DFT results

Q: What does PBE+U give for MgGdP2 (I41/amd)?
A: The formation energy per atom is -0.72 eV/atom.

Task: estimate the LDA result for GaAlAsSb (Pmm2).
Answer: formation energy per atom -0.24 eV/atom

Q: What does GGA-PBEsol give for SnWS2Se2 (P2/m) (remark: doubtful: it includes the strain energy of another functional's geometry)?
A: The formation energy per atom is -0.41 eV/atom.

Q: What does r²SCAN give for Ni2CuSn (F-43m)?
A: The formation energy per atom is -0.02 eV/atom.

Q: What does rev-vdW-DF2 give for Cu₂SeBr₂ (Pmmm)?
A: The formation energy per atom is -0.26 eV/atom.

Task: estimate the PET-OMAD-S (machine-learned potential) result for Ti₄Ta₃VC₈ (C2/m).
Answer: formation energy per atom -0.84 eV/atom

Task: estimate the MS2 result for YAu₂Tl (Fm3̄m) (remark: doubtful: it includes the strain energy of another functional's geometry).
Answer: formation energy per atom -0.62 eV/atom

Q: What does GGA-PBEsol give for GaAl₃N₂As₂ (R3m)?
A: The formation energy per atom is -0.44 eV/atom.

Task: estimate the LAK result for 3C-germanium carbide (remark: doubtful: it includes the strain energy of another functional's geometry).
Answer: formation energy per atom 0.39 eV/atom

Task: estimate the RPBE result for NiSnS2 (P-3m1) (remark: doubtful: it includes the strain energy of another functional's geometry).
Answer: formation energy per atom -0.07 eV/atom

Task: estimate the PBE+U result for orthorhombic NdNiO₃.
Answer: formation energy per atom -2.44 eV/atom

Task: estimate the r²SCAN+D3(BJ) result for In2Ga2SSe3 (P3m1) (remark: doubtful: it includes the strain energy of another functional's geometry).
Answer: formation energy per atom -0.66 eV/atom

Q: What does GGA-PBEsol give for AgVTe2 (R-3m) (remark: not the ground state)?
A: The formation energy per atom is -0.06 eV/atom.

Q: What does GGA-PBE give for SnMgTe₂ (R3̄m) (remark: doubtful: it includes the strain energy of another functional's geometry)?
A: The formation energy per atom is -0.51 eV/atom.

Q: What does r²SCAN give for BaZnGeSb₂ (P6̄m2)?
A: The formation energy per atom is -0.37 eV/atom.

Q: What does GGA-PBEsol give for KLiNb₂Se₆ (R32)?
A: The formation energy per atom is -0.73 eV/atom.